Formula & Space group & Case & Method & Remark & Result \\
\hline
Ir2PtNi & I-4m2 & -0.75% (001) biaxial strain & HSE06 & - & mean density of states in a window of roughly ±0.2 eV centred on E_F 0.809 states/eV per atom; avg. Fermi velocity v_F 4.680 10⁵ m/s; E_strain 2.477 meV/atom; average in-plane stress (tensile positive) -4.170 GPa \\
Li2YAlSe2S2 & C2 & - & HSE06 & - & calculated lowest direct bandgap 3.911 eV \\
Pd2Cd5Cu & Cmmm & - & PET-OMat-S (machine-learned potential) & doubtful: it relaxed to a cell whose proportions differ from the given one's by over 8% & formation energy -0.18 eV/atom \\
Pb5ZnSe2Te4 & P3m1 & - & r²SCAN0 & - & V/N 40.0 Å3/atom \\
BeCN2 & I-4m2 & +2% axial strain along [001] at fixed cross-section & PBEsol & without LO-TO splitting & maximum zone-center phonon frequency (no LO-TO splitting) 2122 cm^-1 \\
CoAlGe & P4/nmm & - & HSE06 & - & transverse wave speed c_T in a polycrystalline solid 3.572 km/s; elastic Debye temperature θ_D 487.7 K \\
BeZn3S2Se2 & Cmm2 & +1% biaxial strain in the (001) plane & WC & - & calculated bandgap energy 1.99 eV \\
CaAg5Si & P4/mmm & - & r²SCAN & - & mass density 7.380 g/cm³; avg. NN distance r_NN 2.741 Å; a-axis length 4.420 Å; length of lattice vector c 6.997 Å; average distance from the Ag site to its first coordination shell 2.890 Å \\
SrCr2Sb2 & P-3m1 & - & PBEsol+SOC & - & total magnetic moment per atom 1.59 μB/atom \\
NbSi4C5 & P3m1 & - & HSE06 & without LO-TO splitting & maximum zone-center phonon frequency (no LO-TO splitting) 896 cm^-1 \\
CsLiTeBrCl5 & P1 & - & PBEsol & - & G_Hill 4.28 GPa; polycrystalline Young's modulus (Hill) 11.51 GPa; max. Γ phonon freq. (computed cell) 301.3 cm^-1; enthalpy of mixing ΔH_mix from the P312 end members CsLiTeCl6 and CsLiTeBr6 -0.974 meV/atom; VRH Poisson's ratio 0.343; aggregate compressional wave velocity V_P 2.476 km/s \\
Zr3CoPtNiAl3 & P-6 & - & PBEsol & without LO-TO splitting & maximum zone-center phonon frequency (no LO-TO splitting) 332 cm^-1 \\
Cd5S4Se & I-4 & - & Stillinger-Weber (force field) & - & G_Hill 39.27 GPa; polycrystalline Young's modulus (Hill) 96.57 GPa; elastic modulus C11 107.5 GPa; elastic modulus C12 33.47 GPa; elastic modulus C13 37.50 GPa; elastic modulus C33 103.5 GPa \\
SrAlPt2Sn & I-4m2 & - & GAM & - & formation energy -0.41 eV/atom \\
Zn2STe & P-4m2 & -1.6% uniaxial strain along [001] & r²SCAN & - & E_strain 0.881 meV/atom; uniaxial stress σ (positive in tension) -0.729 GPa \\
NbAu2 & P6/mmm & - & PBEsol+DMFT & - & max. long-lived d moment (PM state) 0.097 Bohr magnetons; largest instantaneous d-shell moment m_inst 1.772 Bohr magnetons; QP mass enhancement 1.116 \\
In3Al2P3As2 & R3m & - & PET-OMat-S+D3(BJ) (machine-learned potential) & without LO-TO splitting & maximum zone-center phonon frequency (no LO-TO splitting) 438 cm^-1 \\
RuRhCdSn & F-43m & - & PBEsol & - & V/N 16.0 Å3/atom \\
Pt7Ni2 & P-31m & at 5 GPa & r²SCAN+rVV10 & - & mean density of states in a window of roughly ±0.2 eV centred on E_F 0.876 states/eV per atom; largest atomic spin magnetic moment 1.196 Bohr magnetons \\
ScRh3 & Pm-3m & - & BEEF-vdW & without LO-TO splitting & maximum zone-center phonon frequency (no LO-TO splitting) 230 cm^-1 \\
ScIn3AlN5 & R3m & - & HSE06 & - & a-axis length 3.421 Å; length of lattice vector c 42.11 Å; mass density 5.676 g/cm³; avg. NN distance r_NN 2.060 Å \\
In4NSbAs2 & Pm & - & rMS-RPBEl & - & formation energy 0.06 eV/atom \\
Hf3TiO8 & C2/m & - & HSE06 & - & V/N 12.0 Å3/atom \\
Ga5AlP4As2 & P3m1 & -1% uniaxial deformation along [11-20] & PBEsol & - & E_strain 0.796 meV/atom; uniaxial stress σ (positive in tension) -1.203 GPa \\